Simulation summary

formula	symmetry	case	method	result
GeO₂	I4̄	substitutional P impurity at the O site (P_O) (site 2 of 2), sublattice concentration 1/24	PBEsol	substitution energy 4.1 eV
Rh₇Al₃	C2/m	(110) surface, 7.8 Å thick layer	AM05	theoretical band gap 0.0 eV
Ti₃Nb₃GeSi₂	P6̄2m	(101̄0) surface, 5.9 Å thick layer	r2SCAN	work function 4.0 eV
Ti₂PdSi₂	P4/mbm	(100) surface, 6.2 Å thick layer	PBEsol+DMFT	largest lasting moment of a d shell in the paramagnet 0.270 μB; largest instantaneous moment of a d shell 1.673 μB; mass enhancement of the quasiparticles 1.196